Ti atom at the coherent Rh/Ru interface with Rh(111) ∥ Ru(0001), one solute atom per 0.75 nm², matched at 1:1 surface cells, rotated by 0°, Ru strained by -0.6% and -0.6% / DFT-r2SCAN (remark: not checked against measurements; an idealized interface, with no sites tried inside the Ru; the host has moments that may be an artifact; the conductor would break within itself first) / free-surface segregation energy from a substitutional site in bulk Rh (negative if bound) (solute on the Ru fracture surface): 1.88 eV